With hybrid DFT (HSE06), we obtain for the (0 0 1) facet of O5Si2Zn in Cmcm (9.7 Å film) a computed energy gap of 4.93 eV.